Task: estimate the PBEsol result for orthorhombic Ag7Cu [Fmmm].
Answer: cell volume per atom 16.1 Å³/atom

Task: estimate the PBEsol result for tetragonal La2NiO2 [I4/mmm] (remark: doubtful: the cell's symmetry or starting geometry may have kept it from a lower structure).
Answer: lowest zone-center optical phonon frequency (negative if imaginary) -47.62 cm⁻¹